Task: estimate the r2SCAN meta-GGA result for the (1 1 0) facet of rutile HfO₂ (6.9 Å film).
Answer: surface energy 0.99 J/m²

Task: estimate the DFT (PBEsol) result for tetragonal CuLi (P4/mmm).
Answer: resistivity times mean free path, ρλ (along c) 8.753 10⁻¹⁶ Ω m²

Task: estimate the PBE+D3(BJ) result for a sheet of monoclinic SnGeS₂Se₂ (Cm) (1 layer) (remark: doubtful: the gap is so narrow that the bands may be inverted).
Answer: mean electron effective mass 0.31 electron masses

Task: estimate the r2SCAN+D4 result for the (1 0 0) facet of tetragonal CaN₂ (I4/mmm) (10.6 Å film).
Answer: calculated band gap 0.00 eV

Task: estimate the PET-OMAD-S (machine-learned potential) result for the (0 1 0) facet of orthorhombic ordered Ta₀.₅Nb₀.₅Sb (Imm2) (9.3 Å film).
Answer: surface energy 1.87 J/m²

Q: What does DFT-LDA give for a neutral Te vacancy (site 1 of 4) in MgZn2Te3 (P-4m2) (24-atom cell, from the pure elements) (remark: doubtful: it includes the strain energy of another functional's geometry)?
A: The formation energy is 3.41 eV.

Q: What does DFT (PBEsol) give for a B atom occupying a Si lattice site in monoclinic Mg₂GeSiN₄ (P2₁) (1 in 4)?
A: The substitution energy is 3.66 eV.

Task: estimate the DFT (PBE) result for a neutral Mo-on-W antisite defect in trigonal MoW₂ (P-3m1) (27-atom cell, Mo-rich).
Answer: formation energy -0.02 eV

Q: What does DFT (PBEsol) give for the (110) surface of BN (F-43m) (5.1 Å film)?
A: The electron affinity is 4.06 eV.
Experimentally, BN (cubic, F-43m) has an electron affinity of -0.3 eV.

Task: estimate the PBEsol+D3 result for a Cl atom occupying a S lattice site (site 1 of 2) in rhombohedral ordered GaSe₀.₅S₀.₅ (R3m) (1 in 8) (remark: doubtful: the moment doesn't fit the electron count, so bands are partly filled on this k-mesh).
Answer: calculated widest gap near the Fermi level 0.219 eV and calculated gap between filled and empty levels 0.000 eV

Task: estimate the DFT (PBEsol) result for a Ge atom occupying a C lattice site in tetragonal Ti₂CN (P4/mmm) (1 in 8).
Answer: substitution energy 4.33 eV

Task: estimate the DFT (PBE) result for the (0 1 0) facet of orthorhombic Al₂Ga₃As₄Sb (Imm2) (6.2 Å film).
Answer: mean distance to the nearest neighbour 2.501 Å, distance between the film's outermost nuclei 4.895 Å and shortest distance between two atoms 2.465 Å

Q: What does r2SCAN meta-GGA give for orthorhombic Sn₈AuNi (C222)?
A: The density of states within about 0.2 eV of the Fermi level is 0.367 states/eV per atom.

Q: What does DFT (PBEsol) give for tetragonal Ti₂PbBaO₆ (I4mm)?
A: The density is 7.018 g/cm³, the mean distance to the nearest neighbour is 2.042 Å, the lattice constant a is 5.556 Å, the lattice constant c is 8.222 Å, the mean distance from Pb to its 8 nearest neighbours is 2.673 Å and the mean distance from Ba to its 8 nearest neighbours is 2.768 Å.

Q: What does PBE+D3(BJ) give for a sheet of orthorhombic MoWSSe₃ (Pmn2₁) (4 layers) (remark: doubtful)?
A: The ionization potential is 4.18 eV.

Q: What does SevenNet-0 (machine-learned potential) give for monoclinic GaAlAg₂O₂Se₂ (Pm) (remark: doubtful: it includes the strain energy of another functional's geometry)?
A: The energy of mixing from AgAlOSe and AgGaOSe in the R3m structure is -1.229 meV/atom.